compound & space group & theory & calculated Eg (direct) [eV] & experiment \\
\hline
K2AuH5 & #107 & CAM-B3LYP & 5.433 & - \\
MgO & #87 & DD-RSH-CAM & 7.421 & MgO (rock-salt, Fm-3m): band gap 7.8 eV (approximate) \\